Simulation summary

Task: estimate the PBE+D3(BJ) result for ZnCd3Cl6Br2 (P3m1).
Answer: bulk modulus B_0 20 GPa

Q: What does DFT-PBE give for TaSiAs (P4/nmm, tetragonal)?
A: The ΔE_f is -0.51 eV atom⁻¹.

Task: estimate the DFT-PBE result for tetragonal SrTiO₃ (remark: doubtful: it includes the strain energy of another functional's geometry).
Answer: ΔE_f -3.12 eV atom⁻¹
When SrTiO3 (Pm-3m) is measured, the formation enthalpy is -398.9 kcal/mol.

Task: estimate the DFT-HSE06 result for the (001) surface of rock-salt SnSe (Fm-3m) (14.9 Å film).
Answer: calculated minimum direct band gap 0.203 eV
In the lab, bulk SnSe (orthorhombic, Pnma) shows a smallest direct gap of 1.2 eV (300 K).

Q: What does DFT-PBE give for the (0001) surface of Fe4CoNi2 (R-3m) (17.2 Å film)?
A: The γ_surf is 2.09 J/m^2.

Task: estimate the DFT-PBEsol result for TaNbAsP (Cm).
Answer: alloy formation enthalpy from the Cm parent compounds TaNbP₂ and TaNbAs₂ 8.278 meV atom⁻¹

Task: estimate the DFT-PBEsol result for the Bi_Ge defect (7-fold site) in Pt₃Ge₂ (Cmcm, orthorhombic) (25% Bi substitution) (remark: doubtful).
Answer: length of lattice vector a 3.473 Å

Q: What does DFT-PBEsol give for the (11-20) surface of Ru4Co3 (R-3m) (5.2 Å film)?
A: The work function Φ is 4.58 eV.

Task: estimate the DFT (LDA) result for Ga substituting for Zn (next to 6 Ge, 4 Ti and 2 Zn) in Zn3Ti2Ge3 (C2/m) (1 in 9) (remark: doubtful: it includes the strain energy of another functional's geometry).
Answer: substitutional energy -0.32 eV

Task: estimate the DFT (LDA) result for MgCdZn2Si2O8 (C2) (remark: doubtful: it includes the strain energy of another functional's geometry).
Answer: alloy formation enthalpy from the I212121 parent compounds CdZnSiO₄ and MgZnSiO₄ 12.13 meV atom⁻¹

Q: What does DFT-PBE give for ordered Hf₀.₂₅Ti₀.₇₅N (C2/m, monoclinic)?
A: The cell volume per atom is 10.2 Å^3/atom.

Q: What does DFT-PBE give for Be₂AlGa₃O₈ (Pm, monoclinic) (remark: doubtful)?
A: The directional harmonic mean hole mass ⟨1/m_h*⟩⁻¹ is 2.906 m_e.

Q: What does DFT-PBEsol give for BaCo2As2 (I4/mmm)?
A: The cell volume per atom is 19.0 Å^3/atom.

Q: What does MACE-MPA-0+D3(BJ) (machine-learned potential) give for the Oᵢ× defect in KBe₂BO₃F₂ (R32, rhombohedral) (pure-element reservoirs, 36-atom supercell)?
A: The formation energy is 1.82 eV.

Q: What does PBE+D3 give for Al3In3Ga2P6As2 (P1) (remark: doubtful: it includes the strain energy of another functional's geometry)?
A: The ΔE_f is -0.40 eV atom⁻¹.

Q: What does DFT-PBE give for the hexagonal MoP (112̄0) surface (6.4 Å thick)?
A: The work function Φ is 4.67 eV.

Task: estimate the TPSS result for ordered AlSb₀.₇₅As₀.₂₅ (P4̄3m, cubic).
Answer: calculated maximum gap around the Fermi energy 0.891 eV and calculated occupied-unoccupied gap 0.891 eV

Q: What does DFT (LDA) give for a nanosheet of 4H-NbSe₂ (1L nanosheet)?
A: The DOS within ~0.2 eV of E_F is 0.888 states/eV per atom.

Q: What does PW91 give for the ZrO₂ (100) surface (P4₂/nmc, tetragonal) (9.0 Å thick) (remark: doubtful: it includes the strain energy of another functional's geometry)?
A: The γ_surf is 1.42 J/m^2.
When ZrO2 (tetragonal, P42/nmc) is measured, the mean surface energy is 0.9 J/m² (powder, nanostructure, surface enthalpy, nanocrystalline, area from XRD crystallite size, oxide melt solution calorimetry).

Task: estimate the DFT-PBEsol result for Ba₂WTeO₈ (I4̄, tetragonal).
Answer: calculated bandgap 3.02 eV

Task: estimate the DFT (LDA) result for the V_Co× defect in Heusler Co₂MnGa (Fm3̄m, cubic) (pure-element reservoirs, 32-atom supercell) (remark: doubtful: it includes the strain energy of another functional's geometry).
Answer: formation energy 1.45 eV

Task: estimate the SCAN result for a neutral N vacancy (next to 4 Hf and 2 Zr) in HfZrN2 (P4/mmm) (under -0.8% of biaxial strain in the (001) plane, 32-atom cell).
Answer: DOS within ~0.4 eV of E_F 0.319 states/eV per atom

Task: estimate the MACE-MPA-0 (machine-learned potential) result for Ta4Nb2C3 (Cm).
Answer: Debye temperature (elastic) 405.5 K

Task: estimate the DFT-PBEsol result for Se substituting for N (site 1 of 4) in Ga3AlN4 (P3m1) (1 in 16).
Answer: substitutional energy 4.12 eV